Simulation summary

Experimentally, Ba2YCu3O7 (Pmmm) has a work function of 6.1 eV (approximate). DFT (r2SCAN) predicts that the (001) surface of YBCO (Ba2YCu3O7) (ending in Ba over O) has a work function of 1.91 eV.
DFT (r2SCAN) gives the (100) surface of Mg₂ZnIn [P4/mmm] (outermost layer 2 Mg, subsurface ZnIn) a work function of 3.64 eV.
DFT (r2SCAN) gives the (110) surface of BaCuSi [P2₁3] (outermost layer BaCuSi, subsurface Si) a work function of 3.14 eV.
DFT (r2SCAN) predicts that the (001) surface of SrCa6Ag2 [C2/m] (ending in half a plane of Sr over Ca) has a work function of 2.61 eV.
DFT (r2SCAN) predicts that the (10-10) surface of YGa₂ [P6/mmm] (outermost layer a half layer of Y, subsurface Ga) has a work function of 3.08 eV.
DFT (r2SCAN) gives the (110) surface of EuSn [Cmcm] (outermost layer Eu, subsurface Sn) a work function of 2.14 eV.
DFT (r2SCAN) gives the (10-11) surface of Ba₆Ga₅O [R-3c] (outermost layer Ga, subsurface Ga, Ba, Ba, Ga and Ba) a work function of 2.80 eV.
DFT (r2SCAN) predicts that the (101) surface of YPt₃B [P4mm] (outermost layer a half layer of YPt, subsurface Pt) has a work function of 3.80 eV.
DFT (r2SCAN) predicts that the (112) surface of BaMgZn₂Al [I-4m2] (outermost layer Zn, subsurface BaMgAl) has a work function of 3.09 eV.
DFT (r2SCAN) gives the (110) surface of Zr₂CO [C2/c] (outermost layer ZrO, subsurface O) a work function of 3.25 eV.
DFT (r2SCAN) predicts that the (111) surface of D03 Fe₃Ga [Fm-3m] (outermost layer Fe, subsurface Fe and Ga) has a work function of 3.92 eV.
DFT (r2SCAN) predicts that the (0001) surface of Ti8Al4CO3 [P-3m1] (ending in Al over Ti, O, Ti, Al, Ti, O, Ti, Al and Ti) has a work function of 4.26 eV.
DFT (r2SCAN) predicts that the (110) surface of Ca₂Ni₃ [Cmce] (outermost layer a half layer of Ni, subsurface CaNi) has a work function of 3.08 eV.
DFT (r2SCAN) gives the (210) surface of cubic SrNbO₃ (outermost layer SrO, subsurface NbO₂) a work function of 2.90 eV.
DFT (r2SCAN) predicts that the (110) surface of ThAu [Cmcm] (ending in Au over Th) has a work function of 3.60 eV.
When SrRuO3 (Pnma) is measured, the work function is 4.95 eV. DFT (r2SCAN) gives the (110) surface of SrRuO₃ [C222₁] (outermost layer Sr, subsurface O) a work function of 3.06 eV.
DFT (r2SCAN) predicts that the (02-3) surface of Ge7Si25 [P1] (ending in Ge2Si14 over Ge5Si11) has a work function of 4.78 eV.
DFT (r2SCAN) predicts that the (010) surface of Fe3Pd2Pt [Cmmm] (ending in FePd over FePt) has a work function of 4.50 eV.
DFT (r2SCAN) predicts that the (001) surface of Co₅Pt₇ [Cm] (outermost layer 3 Pt, subsurface Co₂Pt) has a work function of 5.50 eV.
DFT (r2SCAN) gives the (101) surface of NdCu₄Al₈ [I4/mmm] (outermost layer Al, subsurface Cu₂Al₂) a work function of 4.33 eV.
DFT (r2SCAN) gives the (011) surface of Sc4AgAl3 [Pmmm] (ending in Sc (out of ScAg) over ScAl) a work function of 3.31 eV.
DFT (r2SCAN) gives the (001) surface of La₂Pd₃AuSn₄ [P-4m2] (outermost layer La, subsurface Sn) a work function of 2.25 eV.
DFT (r2SCAN) gives the (110) surface of Y₄PdGa₁₂ [Im-3m] (outermost layer a half layer of Ga, subsurface 2 Ga and Y₂Ga₂) a work function of 4.19 eV.
r²SCAN+rVV10 gives the (111) surface of rock-salt LaSb [Fm-3m] (outermost layer a half layer of Sb, subsurface La) a work function of 4.83 eV.